Computed values

- Mo-Rh-Cu compound MoRh2Cu [I4/mmm, #139], (100) slab, 5.8 Å thick: r²SCAN density of states within about 0.2 eV of the Fermi level 1.109 states/eV per atom
- BaSnCuSe3, (001) film, about 9 Å thick (on the ordered crystal's own axes), with Te for the outermost Se: r²SCAN density of states within about 0.2 eV of the Fermi level 0.264 states/eV per atom
- Ta-Nb-Al compound TaNb2Al [P4/mmm, #123], (110) slab, 11.9 Å thick: optPBE-vdW density of states within about 0.2 eV of the Fermi level 0.971 states/eV per atom
- niobium germanide (Nb10Ge7) [P-31m, #162], (10-11) slab, 8.4 Å thick: PBEsol density of states within about 0.2 eV of the Fermi level 0.602 states/eV per atom
- Hf8Sn [I4/mmm], (100) surface, 9.5 Å film: HSE06 (remark: doubtful) density of states within about 0.2 eV of the Fermi level 0.779 states/eV per atom
- Co-Ni-Al compound Co2Ni3Al2 [C2/m, #12], (001) slab, 11.2 Å thick: HSE06 (remark: doubtful: the run may have ended in a false, metastable or unconverged electronic or spin state) density of states within about 0.2 eV of the Fermi level 0.292 states/eV per atom, spin polarisation near the Fermi level -1.51 %, largest spin moment on one atom 2.089 μB
- Ti-Mo compound TiMo2 [I4/mmm, #139]: MVS density of states within about 0.2 eV of the Fermi level 0.802 states/eV per atom, mean Fermi velocity 4.790 10⁵ m/s
- Ir-Ag-Cu-Al compound IrAg2CuAl4 [P3m1, #156], (11-20) slab, 6.3 Å thick: r2SCAN+SOC (remark: doubtful: the cells may differ in a second way, such as a distortion that only some of them made, so their differences needn't come from the stated change) density of states within about 0.2 eV of the Fermi level 0.437 states/eV per atom
- Mo-Co-Ni compound MoCo3Ni4 [I4/mmm, #139], (100) slab, 8.7 Å thick: HISS density of states within about 0.2 eV of the Fermi level 0.219 states/eV per atom, spin polarisation near the Fermi level 35.57 %, largest spin moment on one atom 2.301 μB
- tantalum tin sulfide (TaSnS4) [C2/m, #12], freestanding sheet, thickness of 3 layers: rVV10 density of states within about 0.2 eV of the Fermi level 0.409 states/eV per atom
- cobalt nickel silicide (CoNi3Si4) [Pmc2_1, #26], (010) slab, 11.3 Å thick: PBEsol density of states within about 0.2 eV of the Fermi level 0.425 states/eV per atom
- calcium indium arsenide (CaInAs) [P4/nmm, #129], (110) slab, 11.7 Å thick: WC density of states within about 0.2 eV of the Fermi level 0.270 states/eV per atom
- scandium gold silicide (ScAuSi) [P-6m2, #187]: HSE06 density of states within about 0.2 eV of the Fermi level 0.180 states/eV per atom
- Au-Cu-Sn compound AuCu2Sn4, slab cut parallel to the (0001) plane, around 9 Å in thickness, indices relative to the ordered structure's axes, outermost Sn exchanged for In: PBEsol density of states within about 0.2 eV of the Fermi level 0.485 states/eV per atom
- Ni-Pt-Bi compound NiPtBi2 [P-3m1, #164], (11-20) slab, 4.3 Å thick: N12 density of states within about 0.2 eV of the Fermi level 0.478 states/eV per atom
- Pt3Pd2 [I4/mmm], (110) surface, 7.8 Å film: PBEsol density of states within about 0.2 eV of the Fermi level 1.747 states/eV per atom
- V-W compound VW [Fd-3m, #227]: MGGAC density of states within about 0.2 eV of the Fermi level 0.929 states/eV per atom, mean Fermi velocity 4.912 10⁵ m/s
- yttrium platinum sulfide (Y5PtS4) [I4/mmm, #139], (100) slab, 3.9 Å thick: PBEsol density of states within about 0.2 eV of the Fermi level 1.382 states/eV per atom
- silver tin antimonide (AgSn4Sb5) [I4/mmm, #139], (100) slab, 8.5 Å thick: LDA density of states within about 0.2 eV of the Fermi level 0.295 states/eV per atom
- Ti4CuGa5 [P4/m]: r2SCAN+SOC density of states within about 0.2 eV of the Fermi level 0.568 states/eV per atom
- scandium iron carbide (Sc2FeC2) [C2/m, #12], (010) slab, 9.2 Å thick: r²SCAN density of states within about 0.2 eV of the Fermi level 0.451 states/eV per atom, spin polarisation near the Fermi level 3.10 %, largest spin moment on one atom 1.956 μB
- Bi5La6Sb [C2/m, #12], (010) slab, 20.8 Å thick: r²SCAN density of states within about 0.2 eV of the Fermi level 0.187 states/eV per atom
- Ca-Pd-Bi compound Ca2Pd2Bi [C2/c, #15]: vdW-DF3-opt1 density of states within about 0.2 eV of the Fermi level 0.466 states/eV per atom
- KSr2RuO5 [Immm], (010) surface, 9.1 Å film: PBEsol (remark: not the ground state) density of states within about 0.2 eV of the Fermi level 0.469 states/eV per atom, spin polarisation near the Fermi level 18.44 %, largest spin moment on one atom 0.860 μB